According to HSE03, a sheet of VSn3SSe7 (Cm) (2 layers) has a magnetization M of 0.08 μB/atom.

At the AM05 level, the neutral V_Hf defect in Y₂HfRh₂ (P4/mbm) (30-atom cell, from the pure elements) (remark: doubtful: it includes the strain energy of another functional's geometry) shows a ΔEf of 2.05 eV.

According to DFT-PBEsol, the Sn_Co defect in Heusler FeCo₂Ga (1 in 16) has an electronic density of states near the Fermi level (within about 0.4 eV) of 0.632 states/eV per atom, a DOS spin polarization near EF of -36.27 %, a cell spin magnetic moment of 40.26 Bohr magnetons and a maximum local spin moment of 2.810 Bohr magnetons.

According to r2SCAN+rVV10, AlB4P3Sb2 (R3m) has an atomic volume of 15.9 A^3/atom.

According to DFT-r2SCAN, the neutral Co_Zn defect in ScCoZn (P31m) (27-atom cell) has an electronic density of states near the Fermi level (within about 0.4 eV) of 0.688 states/eV per atom, a DOS spin polarization near EF of -17.12 %, a cell spin magnetic moment of 6.761 Bohr magnetons and a maximum local spin moment of 1.758 Bohr magnetons.

According to DFT-PBEsol, the neutral Nᵢ defect in Sc₃AgIn₂ (P4/mmm) (24-atom cell) has an electronic density of states near the Fermi level (within about 0.4 eV) of 0.733 states/eV per atom.

According to PET-OMAD-S+D3(BJ) (machine-learned potential), Bi₈Se₅Cl (Cm) (close pair) has an energy change ΔE on forming the pair from isolated defects of -0.007 eV.

According to DFT-PBEsol, the (010) surface of CoCu7 (P21/m) (5.0 Å film) has a calculated VBM–CBM gap of 0.00 eV.

At the v2-sregTM level, a thin (001)-oriented layer of Nb₂Cu (about 9 Å thick) shows an electron work function of 3.77 eV.

At the DFT-PBEsol level, Ag₅In₂Sn₂(010) (P1̄) (20.3 Å film) shows an electron work function of 4.14 eV.

At the DFT (LDA) level, Zr₂CoNiSb₂ (I4̄2d) (remark: doubtful: it includes the strain energy of another functional's geometry) shows a formation energy from the elements of -0.71 eV atom⁻¹.

According to PBEsol+DMFT, Fe (I4/mmm) has a max. long-lived d moment (PM state) of 0.581 Bohr magnetons and a largest instantaneous d-electron local moment of 1.906 Bohr magnetons.

At the SevenNet-0 (machine-learned potential) level, Bi₃SbSeTe₅ (Imm2) shows a frequency of the highest optical mode at Γ in the computed cell of 123.9 cm-1.

According to DFT-HSE06, the neutral Srᵢ defect in Sr₃PtPd₈ (C2/m) (36-atom cell) has an electronic density of states near the Fermi level (within about 0.4 eV) of 0.398 states/eV per atom.

At the N12 level, LiBa₂AgP₂(112̄0) (P6̄m2) (8.9 Å film) shows a VBM depth below vacuum of 2.80 eV.

According to DFT-r2SCAN, ScCuIn(112̄0) (P6₃/mmc) (4.5 Å film) has an electronic density of states near the Fermi level (within about 0.2 eV) of 0.985 states/eV per atom.